Relaxed structures from a DFT study of Fe on Ga's site at the As core of the Frank partial of vacancy type in GaAs (F-43m)

They can include metastable forms and reference structures, such as a clean host or a free molecule. Learned potentials proposed many of the starting structures, and made any amorphous part.

The defect in the dipole's cell (As308FeGa307, charge -1, net moment 4 μB), relaxed in r2SCAN:
616
Lattice="21.3215 -21.2769 -1.8854 20.0624 21.2769 1.9412 0 0 16.0337" pbc="T T T"
Ga 26.313 -11.057 0.046
As 26.304 -8.593 0.041
Ga 28.548 -7.615 0.02
As 33.071 -7.445 0.037
Ga 7.866 -6.642 0.042
As 28.514 -5.204 0.028
Ga 24.011 -4.547 0.043
As 7.916 -4.175 0.03
Ga 30.553 -3.873 0.038
Ga 10.278 -3.61 -0.036
Ga 3.348 -2.96 0.029
As 24.096 -2.111 0.039
Ga 29.537 -1.693 0.035
Ga 26.358 -1.223 0.024
As 3.488 -0.477 0.039
As 19.107 -18.339 0.094
Ga 21.497 -17.579 0.099
As 21.598 -15.117 0.079
Ga 23.965 -14.347 0.074
Ga 16.952 -14.101 0.078
As 23.986 -11.881 0.058
As 17.008 -11.636 0.07
Ga 19.356 -10.949 0.066
Ga 12.432 -10.404 0.077
As 19.384 -8.498 0.062
As 12.448 -7.949 0.087
Ga 21.709 -7.757 0.054
Ga 14.816 -7.388 0.053
Ga 35.272 -6.255 0.054
As 21.709 -5.309 0.052
As 14.845 -4.956 0.051
Ga 17.189 -4.319 0.062
As 35.278 -3.727 0.052
Ga 37.635 -2.846 0.057
As 17.237 -1.899 0.082
Ga 19.552 -1.167 0.063
Ga 12.705 -0.581 0.094
As 37.707 -0.35 0.05
Ga 14.936 2.124 0.212
As 12.61 1.717 0.939
Ga 9.512 7.548 1.82
As 14.088 7.657 1.933
As 9.545 10.019 1.89
Ga 11.688 11.338 1.92
Ga 29.722 -10.635 2.046
As 29.775 -8.161 2.038
Ga 25.163 -7.773 2.046
Ga 31.894 -6.77 2.043
As 25.154 -5.319 2.044
Ga 27.411 -4.382 2.029
As 31.889 -4.257 2.041
As 4.499 -3.842 2.031
Ga 6.886 -3.173 2.03
Ga 34.054 -2.925 2.049
As 27.722 -1.95 2.031
Ga 22.989 -1.249 2.047
As 7.157 -0.669 2.014
As 34.065 -0.297 2.042
Ga 4.803 0.311 2.017
Ga 31.873 0.997 2.031
As 22.981 1.179 2.041
Ga 25.289 1.954 2.032
As 4.942 2.809 2
As 32.155 3.48 2.022
Ga 7.348 3.572 2.027
Ga 34.541 4.034 2.024
As 25.293 4.361 2.023
Ga 27.639 4.926 2.02
Ga 20.807 5.306 2.028
As 7.383 6.16 1.95
As 34.655 6.52 2.013
As 27.724 7.359 2.006
As 20.846 7.744 1.991
Ga 30.103 7.862 2.008
Ga 23.158 8.48 1.996
Ga 16.327 8.584 1.964
As 30.126 10.317 1.999
As 23.188 10.923 1.982
As 16.306 11.029 1.953
Ga 25.527 11.603 1.989
Ga 18.608 11.866 1.966
As 25.563 14.049 1.978
As 18.635 14.324 1.957
Ga 20.973 15.103 1.967
As 21.04 17.563 1.959
As 22.684 -18.407 2.108
Ga 17.938 -17.487 2.096
As 25.152 -15.156 2.082
As 18.069 -15.009 2.082
Ga 20.434 -14.279 2.082
Ga 27.519 -14.32 2.069
As 20.489 -11.814 2.07
As 27.505 -11.807 2.056
As 13.551 -11.337 2.069
Ga 22.83 -11.05 2.062
Ga 15.904 -10.716 2.072
As 22.849 -8.59 2.056
As 15.925 -8.265 2.07
As 8.96 -7.574 2.052
Ga 18.273 -7.62 2.066
Ga 11.308 -6.963 2.061
As 18.293 -5.182 2.067
As 11.323 -4.482 2.064
Ga 20.608 -4.452 2.058
Ga 13.732 -4.117 2.059
As 20.681 -2.015 2.059
As 13.708 -1.728 2.065
Ga 16.075 -1.061 2.077
Ga 38.949 0.458 2.052
As 16.26 1.33 2.081
Ga 18.521 2.103 2.054
As 18.516 4.532 2.05
Ga 13.941 5.257 2.118
As 11.571 4.65 2.612
As 12.739 1.528 3.466
As 10.878 6.876 3.696
Ga 12.897 8.295 3.919
As 12.895 10.732 3.931
As 15.149 14.263 3.946
As 17.501 17.605 3.95
As 19.965 20.878 3.949
As 12.45 -7.943 4.04
Ga 28.525 -7.579 4.031
As 33.076 -7.442 4.044
As 28.5 -5.179 4.039
Ga 30.554 -3.871 4.044
Ga 3.349 -2.963 4.027
Ga 29.537 -1.692 4.018
Ga 26.364 -1.229 4.046
As 3.492 -0.481 3.999
Ga 1.159 0.398 3.996
As 30.533 0.504 4.04
Ga 35.358 0.522 4.038
As 26.393 1.152 4.045
Ga 21.855 2.02 4.049
Ga 15.036 2.129 4.01
As 8.511 2.594 4.023
As 35.617 3.053 4.033
Ga 3.762 3.642 4.009
As 28.732 4.118 4.043
As 21.904 4.454 4.037
Ga 31.12 4.48 4.038
Ga 24.211 5.192 4.043
Ga 17.387 5.356 4.049
As 31.212 6.937 4.018
Ga 33.577 7.481 4.02
As 24.269 7.622 4.002
As 17.441 7.79 3.986
Ga 26.608 8.273 3.988
Ga 19.734 8.587 3.995
As 26.641 10.706 3.987
As 19.75 11.037 3.976
Ga 29.016 11.245 3.999
Ga 15.129 11.784 3.955
Ga 22.073 11.795 3.983
As 22.119 14.252 3.973
Ga 24.471 14.964 3.983
Ga 17.465 15.136 3.958
Ga 19.868 18.402 3.958
As 19.107 -18.34 4.104
Ga 21.497 -17.584 4.11
As 21.593 -15.12 4.088
Ga 23.958 -14.351 4.08
Ga 16.949 -14.105 4.084
As 23.979 -11.883 4.068
As 17.007 -11.64 4.075
Ga 26.301 -11.055 4.054
Ga 19.355 -10.951 4.074
Ga 12.438 -10.395 4.058
As 26.296 -8.589 4.051
As 19.385 -8.499 4.068
Ga 21.711 -7.758 4.061
Ga 14.815 -7.376 4.082
Ga 7.857 -6.646 4.056
Ga 35.275 -6.249 4.059
As 21.713 -5.311 4.06
As 14.839 -4.941 4.086
Ga 24.016 -4.548 4.05
Ga 17.187 -4.322 4.073
As 7.899 -4.179 4.054
As 35.279 -3.722 4.051
Ga 37.636 -2.842 4.064
As 24.1 -2.113 4.052
As 17.237 -1.902 4.063
Ga 19.552 -1.164 4.055
Ga 12.716 -0.774 4.118
As 37.707 -0.346 4.055
Ga 8.197 0.125 4.142
As 19.556 1.267 4.086
As 15.119 4.527 4.103
Ga 10.264 -3.634 4.168
Fe 10.954 2.971 4.217
As 10.341 -1.218 4.796
Ga 28.609 1.828 4.8
As 7.427 6.117 5.934
Ga 9.698 7.276 5.874
As 9.631 9.871 5.863
Ga 11.679 11.336 5.931
Ga 27.532 -14.339 6.048
As 27.517 -11.819 6.043
Ga 29.742 -10.652 5.961
As 29.779 -8.171 6.014
Ga 31.893 -6.767 6.044
Ga 27.412 -4.377 6.049
As 4.453 -3.87 6.04
As 27.743 -1.947 6.047
Ga 4.65 0.328 6.033
Ga 31.932 0.877 6.041
As 22.94 1.167 6.049
Ga 25.218 1.914 6.04
As 4.961 2.805 6.018
As 32.152 3.416 6.031
Ga 7.409 3.564 6
Ga 34.525 4.025 6.036
As 25.335 4.342 6.028
Ga 27.665 5.061 6.025
Ga 20.793 5.294 6.041
As 34.652 6.513 6.027
As 27.709 7.457 6.012
As 14.025 7.606 5.958
As 20.852 7.736 5.999
Ga 30.105 7.881 6.015
Ga 23.163 8.479 6.004
Ga 16.266 8.552 5.978
As 30.133 10.333 6.007
As 23.186 10.919 5.99
As 16.295 11.011 5.965
Ga 25.529 11.58 5.997
Ga 18.598 11.856 5.975
As 25.56 14.031 5.99
As 18.631 14.318 5.965
Ga 20.969 15.099 5.972
As 21.04 17.56 5.963
As 22.69 -18.408 6.12
Ga 17.936 -17.486 6.104
As 25.157 -15.156 6.08
As 18.066 -15.007 6.091
Ga 20.43 -14.277 6.088
As 20.487 -11.813 6.079
As 13.539 -11.316 6.077
Ga 22.826 -11.048 6.07
Ga 15.902 -10.731 6.079
As 22.849 -8.587 6.066
As 15.927 -8.287 6.075
Ga 25.162 -7.769 6.055
As 8.97 -7.583 6.06
Ga 18.272 -7.629 6.074
Ga 11.356 -7.103 6.071
As 25.156 -5.315 6.055
As 18.291 -5.193 6.073
As 11.405 -4.68 6.069
Ga 20.605 -4.461 6.065
As 31.888 -4.251 6.05
Ga 13.741 -4.031 6.093
Ga 6.819 -3.204 6.053
Ga 34.069 -2.94 6.057
As 20.658 -2.026 6.064
As 13.848 -1.59 6.124
Ga 22.97 -1.26 6.055
Ga 16.195 -1.036 6.09
As 6.887 -0.694 6.063
As 34.125 -0.327 6.051
Ga 38.958 0.457 6.061
As 16.055 1.368 6.11
Ga 18.387 2.117 6.075
As 11.61 4.212 6.121
As 18.489 4.542 6.064
Ga 13.844 5.167 6.085
As 10.327 -1.232 7.323
Ga 28.609 1.83 7.273
As 10.901 6.832 7.908
Ga 12.812 8.323 7.929
As 12.902 10.758 7.941
Ga 26.312 -11.054 8.046
Ga 28.547 -7.609 8.034
As 28.513 -5.2 8.046
As 7.899 -4.192 8.05
Ga 10.265 -3.653 7.971
Ga 3.348 -2.965 8.048
Ga 26.363 -1.224 8.04
Ga 8.241 0.115 7.968
Ga 1.155 0.398 8.039
As 30.531 0.505 8.039
As 26.395 1.156 8.034
As 19.563 1.259 8.048
As 8.558 2.624 8.047
As 35.616 3.051 8.04
Ga 3.772 3.643 8.008
As 28.731 4.125 8.012
As 21.911 4.45 8.038
Ga 31.121 4.482 8.019
Ga 24.216 5.19 8.015
As 31.211 6.939 8.019
Ga 33.572 7.495 8.024
As 24.266 7.619 8.014
As 17.44 7.79 7.985
Ga 26.606 8.269 8.033
Ga 19.734 8.581 7.995
As 26.636 10.7 8.013
As 19.745 11.03 7.982
Ga 29.008 11.241 8.01
Ga 15.13 11.802 7.961
Ga 22.067 11.786 7.992
As 22.103 14.239 7.981
As 15.153 14.279 7.956
Ga 24.45 14.943 7.987
Ga 17.47 15.145 7.966
As 17.507 17.614 7.958
Ga 19.878 18.408 7.966
As 19.991 20.884 7.958
As 19.105 -18.339 8.111
Ga 21.495 -17.579 8.114
As 21.594 -15.117 8.092
Ga 23.959 -14.345 8.078
Ga 16.951 -14.101 8.095
As 23.985 -11.879 8.07
As 17.007 -11.636 8.087
Ga 19.355 -10.95 8.082
Ga 12.431 -10.407 8.094
As 26.304 -8.59 8.054
As 19.385 -8.499 8.079
As 12.446 -7.953 8.103
Ga 21.71 -7.758 8.07
Ga 14.816 -7.397 8.076
As 33.071 -7.426 8.06
Ga 7.859 -6.655 8.06
Ga 35.275 -6.245 8.074
As 21.712 -5.311 8.069
As 14.847 -4.965 8.075
Ga 24.014 -4.547 8.059
Ga 17.192 -4.333 8.081
Ga 30.555 -3.873 8.057
As 35.279 -3.72 8.071
Ga 37.637 -2.843 8.075
As 24.101 -2.112 8.056
As 17.246 -1.913 8.1
Ga 29.539 -1.693 8.055
Ga 19.56 -1.171 8.082
Ga 12.637 -0.72 8.089
As 3.485 -0.482 8.062
As 37.708 -0.348 8.068
Ga 35.358 0.521 8.063
Ga 21.86 2.017 8.054
As 15.057 4.554 8.102
Ga 17.354 5.359 8.065
Ga 14.997 2.164 8.196
Ga 10.975 3.406 8.281
As 12.663 1.612 8.901
Ga 9.543 7.592 9.741
As 7.416 6.164 9.943
As 14.082 7.694 9.927
As 9.547 10.057 9.904
Ga 11.689 11.363 9.937
Ga 27.502 -14.316 10.041
Ga 29.703 -10.619 10.043
Ga 27.411 -4.382 10.049
Ga 4.801 0.308 10.04
Ga 31.872 0.998 10.048
Ga 25.292 1.954 10.049
As 4.985 2.808 10.022
As 32.154 3.48 10.039
Ga 7.411 3.582 10.029
Ga 34.539 4.035 10.041
As 25.294 4.36 10.039
As 18.512 4.532 10.049
Ga 27.64 4.926 10.037
Ga 20.806 5.304 10.038
As 34.654 6.521 10.03
As 27.723 7.358 10.022
As 20.841 7.742 10.011
Ga 30.102 7.861 10.025
Ga 23.155 8.476 10.015
Ga 16.326 8.59 9.988
As 30.125 10.317 10.016
As 23.183 10.918 10
As 16.31 11.036 9.969
Ga 25.522 11.595 10.006
Ga 18.611 11.868 9.984
As 25.556 14.04 9.995
As 18.636 14.326 9.974
Ga 20.973 15.102 9.984
As 21.04 17.562 9.977
As 22.687 -18.408 10.119
Ga 17.936 -17.488 10.112
As 25.142 -15.153 10.084
As 18.069 -15.009 10.099
Ga 20.434 -14.278 10.096
As 20.489 -11.814 10.086
As 27.496 -11.805 10.059
As 13.55 -11.337 10.088
Ga 22.829 -11.05 10.075
Ga 15.904 -10.719 10.091
As 22.85 -8.59 10.072
As 15.927 -8.269 10.091
As 29.769 -8.15 10.06
Ga 25.163 -7.774 10.06
As 8.957 -7.576 10.072
Ga 18.275 -7.625 10.084
Ga 11.307 -6.973 10.079
Ga 31.894 -6.766 10.068
As 25.155 -5.32 10.061
As 18.296 -5.187 10.086
As 11.318 -4.49 10.081
Ga 20.611 -4.456 10.076
As 31.887 -4.255 10.065
Ga 13.726 -4.13 10.081
As 4.491 -3.853 10.051
Ga 6.878 -3.199 10.063
Ga 34.054 -2.923 10.069
As 20.687 -2.018 10.076
As 27.724 -1.95 10.051
As 13.701 -1.729 10.089
Ga 22.994 -1.25 10.064
Ga 16.08 -1.074 10.082
As 7.142 -0.702 10.063
As 34.064 -0.296 10.06
Ga 38.948 0.458 10.071
As 22.984 1.178 10.06
As 16.24 1.321 10.09
Ga 18.514 2.103 10.068
Ga 13.931 5.296 10.126
As 11.512 4.75 10.439
As 12.707 1.541 11.402
As 10.824 6.919 11.683
Ga 12.888 8.287 11.92
As 12.893 10.727 11.946
Ga 3.348 -2.964 12.047
Ga 29.536 -1.691 12.038
As 3.492 -0.481 12.02
Ga 1.158 0.397 12.014
Ga 15.034 2.144 12.021
As 35.615 3.053 12.05
Ga 3.765 3.647 12.01
As 21.901 4.453 12.049
As 31.212 6.937 12.035
Ga 33.577 7.481 12.038
As 24.269 7.62 12.019
As 17.438 7.788 12.006
Ga 26.608 8.272 12.005
Ga 19.732 8.586 12.018
As 26.64 10.704 12.004
As 19.747 11.034 11.995
Ga 29.015 11.243 12.018
Ga 15.129 11.779 11.971
Ga 22.071 11.792 12.002
As 22.114 14.247 11.991
As 15.148 14.259 11.964
Ga 24.466 14.955 12.001
Ga 17.464 15.133 11.975
As 17.5 17.603 11.968
Ga 19.868 18.4 11.976
As 19.963 20.877 11.968
As 19.106 -18.341 12.118
Ga 21.494 -17.583 12.12
As 21.593 -15.119 12.102
Ga 23.957 -14.348 12.093
Ga 16.951 -14.107 12.101
As 23.975 -11.882 12.083
As 17.008 -11.642 12.093
Ga 26.297 -11.056 12.065
Ga 19.357 -10.952 12.092
Ga 12.438 -10.394 12.077
As 26.294 -8.59 12.067
As 19.387 -8.501 12.087
As 12.45 -7.94 12.061
Ga 21.712 -7.76 12.079
Ga 28.521 -7.579 12.055
As 33.077 -7.455 12.067
Ga 14.815 -7.373 12.099
Ga 7.858 -6.648 12.08
Ga 35.275 -6.256 12.078
As 21.714 -5.313 12.078
As 28.499 -5.179 12.061
As 14.837 -4.935 12.108
Ga 24.017 -4.55 12.068
Ga 17.187 -4.322 12.088
As 7.899 -4.179 12.086
Ga 30.551 -3.87 12.066
As 35.278 -3.728 12.07
Ga 37.635 -2.846 12.082
As 24.101 -2.114 12.071
As 17.238 -1.9 12.074
Ga 19.553 -1.163 12.067
Ga 26.364 -1.229 12.064
Ga 12.689 -0.775 12.13
As 37.705 -0.349 12.072
As 30.533 0.504 12.057
Ga 35.357 0.522 12.056
As 26.394 1.152 12.063
As 19.548 1.267 12.1
Ga 21.85 2.019 12.061
As 8.552 2.612 12.071
As 28.731 4.119 12.061
As 15.138 4.535 12.078
Ga 31.12 4.48 12.056
Ga 24.209 5.191 12.058
Ga 17.408 5.356 12.056
Ga 10.265 -3.646 12.189
Ga 8.24 0.111 12.163
Ga 11.004 3.217 12.251
As 10.343 -1.226 12.828
Ga 28.609 1.828 12.818
Ga 9.579 7.325 13.822
As 7.363 6.139 13.932
As 9.607 9.886 13.868
Ga 11.688 11.321 13.949
Ga 29.728 -10.667 13.994
As 29.78 -8.183 14.032
Ga 4.662 0.335 14.047
As 4.951 2.815 14.021
As 32.152 3.416 14.048
As 25.332 4.343 14.045
Ga 27.663 5.061 14.042
As 34.653 6.512 14.044
As 13.988 7.538 13.957
As 27.71 7.457 14.03
As 20.855 7.734 14.017
Ga 30.106 7.881 14.033
Ga 16.243 8.519 13.999
Ga 23.166 8.479 14.022
As 30.134 10.333 14.025
As 23.187 10.92 14.008
As 16.281 10.985 13.981
Ga 25.531 11.58 14.015
Ga 18.587 11.843 13.994
As 25.561 14.032 14.008
As 18.625 14.308 13.983
Ga 20.965 15.094 13.991
As 21.038 17.556 13.981
As 22.68 -18.407 14.129
Ga 17.938 -17.487 14.12
As 25.147 -15.154 14.098
As 18.069 -15.008 14.109
Ga 20.434 -14.278 14.107
Ga 27.514 -14.326 14.084
As 20.489 -11.814 14.097
As 27.503 -11.814 14.063
As 13.54 -11.316 14.095
Ga 22.829 -11.05 14.09
Ga 15.903 -10.731 14.096
As 22.849 -8.589 14.085
As 15.928 -8.286 14.091
Ga 25.162 -7.773 14.075
As 8.975 -7.581 14.08
Ga 18.272 -7.625 14.091
Ga 11.359 -7.092 14.092
Ga 31.893 -6.773 14.062
As 25.155 -5.318 14.074
As 18.289 -5.189 14.09
As 11.408 -4.665 14.097
Ga 20.604 -4.459 14.081
Ga 27.41 -4.376 14.069
As 31.888 -4.257 14.068
Ga 13.739 -4 14.109
As 4.466 -3.855 14.059
Ga 6.833 -3.169 14.082
Ga 34.069 -2.943 14.074
As 20.654 -2.023 14.08
As 27.739 -1.946 14.067
As 13.845 -1.552 14.143
Ga 22.967 -1.26 14.071
Ga 16.195 -1.021 14.094
As 6.92 -0.642 14.101
As 34.124 -0.328 14.068
Ga 38.956 0.456 14.077
Ga 31.932 0.877 14.058
As 22.937 1.168 14.063
As 16.037 1.382 14.133
Ga 25.216 1.914 14.054
Ga 18.373 2.117 14.087
Ga 7.382 3.593 14.054
Ga 34.525 4.025 14.053
As 18.491 4.542 14.08
Ga 13.886 5.087 14.088
Ga 20.794 5.293 14.056
As 12.111 3.426 14.382
Ga 28.608 1.83 15.291
As 10.38 -1.18 15.357
As 10.726 6.844 15.877
Ga 8.323 0.22 15.982
Ga 3.756 3.647 16.02
As 28.73 4.125 16.03
Ga 31.12 4.481 16.036
Ga 24.214 5.191 16.033
As 31.212 6.939 16.036
Ga 33.573 7.495 16.042
As 24.269 7.62 16.03
As 17.442 7.783 16
Ga 12.83 8.205 15.963
Ga 19.734 8.583 16.009
As 12.876 10.671 15.958
As 26.64 10.703 16.03
As 19.747 11.032 15.999
Ga 29.012 11.242 16.028
Ga 15.108 11.76 15.978
Ga 22.07 11.79 16.008
As 15.141 14.249 15.972
As 22.109 14.245 15.999
Ga 24.458 14.954 16.005
Ga 17.46 15.129 15.983
As 17.501 17.602 15.974
Ga 19.873 18.402 15.983
As 19.987 20.88 15.973
Ga 1.155 0.397 16.051
As 30.53 0.505 16.056
Ga 35.358 0.52 16.079
As 26.392 1.157 16.05
As 19.56 1.264 16.06
Ga 21.857 2.018 16.067
As 8.593 2.809 16.075
As 35.618 3.05 16.057
As 15.097 4.528 16.134
As 21.908 4.452 16.058
Ga 17.37 5.352 16.095
Ga 26.609 8.27 16.051
Ga 10.797 4.324 16.24
